Simulation summary

β-cristobalite silicon dioxide (I4̄2d), F_O defect, 1 of 16 replaced by DFT (r2SCAN) (remark: doubtful) -> energy of substitution 4.23 eV